DFT results

Compound  Symmetry  Case  Theory  Remark  Result
gas-phase addition Mo((CH3)3CN)2(N(CH3)2)2 + SiH4 → MoH(SiH3NC(CH3)3)((CH3)3CN)(N(CH3)2)2  -  -  ωB97M-V//ωB97X-D3(BJ)  -  Eckart tunneling factor at the highest transition state (100 °C) 1; Eckart tunneling factor at the highest transition state (200 °C) 1; Eckart tunneling factor at the highest transition state (300 °C) 1; Eckart tunneling factor at the highest transition state (400 °C) 1
amorphous Si₃N₄ surface terminated with 4.3 NH₂ and 4.3 NH per nm²  -  etch step (*N)3SiF + HF(g) → (*N)2SiF2 + *NH (HF breaking the Si-N back bond, with a neighbouring group of the surface as the proton's relay), 1.16 nm² slab cell, reaction at the Si with starting bonds of 1.60 Å to F and 1.73, 1.76 and 1.78 Å to N, of which the 1.78 Å one is cleaved  r²SCAN+rVV10  one patch of a glass that a learned potential made; one site of one small amorphous model; the surface is metastable, as it has a lower form  zero-point correction to the activation barrier (from the adsorbed state) -0.02 eV; zero-point correction to the transition-state energy (relative to the separated reactants) 0.04 eV; zero-point correction to the adsorption energy before reaction 0.06 eV
RuTi  Pm-3m  Nb_Ru center  r2SCAN  -  Bader charge of Nb -0.30 e; magnetic moment of Nb 0 μB; relaxation volume 4.5 Å³; shortest Nb-Ti distance 2.66 Å; shortest Nb-Ru distance 3.11 Å
O vacancy with 2 N in place of 2 O beside it near the interface of Al2SiO5 on GaN(0001)  -  0.8 Å into amorphous Al₂SiO₅ from interface 1 (Ga face, (0001), of GaN)  r2SCAN  one site in one model; a metastable level in HSE06; involves a charge at which two N have bonded as N2 or its anion; the defect moves or rebonds away from this site; includes a wider rearrangement of the stack; an unsure charge correction; the same calculation in HSE06 missed its lab check  transition level above valence band of GaN (+3/+2) 1.85 eV
amorphous InGaZnO₄  -  Zn atom (bonded to 4 O; 3.63 Å from the defect) at an O vacancy with one H 4.0 Å away (charge -1; as H on metal; the missing O was bonded to 1 In, 1 Ga and 1 Zn; the metals nearest to the vacant site are Ga at 1.4 Å, In at 1.7 Å, Zn at 2.2 Å, Zn at 3.3 Å and In at 3.5 Å)  r2SCAN  such values missed their lab check; a learned potential made the glass; metals trap two of the electrons, and in HSE06 such forms are almost never as stable as charge +1  quadrupole coupling C_Q of ⁶⁷Zn -22.4 MHz; field-gradient asymmetry η 0.36
wurtzite gallium(III) nitride  -  Nb_Ga center, charge 0, spin 1, about C3v symmetry, nucleus: N with 3 Ga at 1.93 Å and 1 Nb at 2.16 Å, 2.16 Å from the atom with the most spin  HSE06  -  isotropic ¹⁴N hyperfine coupling a -3.22 MHz; axial ¹⁴N hyperfine coupling b (A∥ = a + 2b) -0.70 MHz; quadrupole coupling eQVzz/h of ¹⁴N -1.02 MHz; field-gradient asymmetry η 0.00; net spin on the atom (in its Voronoi cell) 0.072 electrons; net s spin on the atom (in its PAW sphere) -0.002 electrons
an O vacancy with added H near the interface of nitrided SiO2 on the polar faces of 4H-SiC  -  0.6 Å into the amorphous SiO2 from interface 2, the C face, (000-1), of 4H-SiC against nitrided SiO2  r2SCAN  one site in one model; shallow levels aren't counted; the passivant doesn't stay bonded at the defect; its depth differs with its charge  stable charge with the Fermi level at the VBM of 4H-SiC 1 e; stable charge with the Fermi level at the CBM of 4H-SiC -1 e
acid hydrolysis of the Si–Ge bond in the SiGe cluster model SiH(GeH₃)(OH)-GeH₃ by aqueous H₃O⁺  -  3 additional explicit water molecules, 1 M etchant, direct pathway without adduct formation  B3LYP-D4/C-PCM  this method missed its lab check; probably too high, as the hydronium must stay beside the bond; ωB97M-V's barriers for Ge and SiGe are far above those from measured etch rates  Gibbs energy rise at 25 °C (between the two points that set ωB97M-V's barrier) 142.9 kJ/mol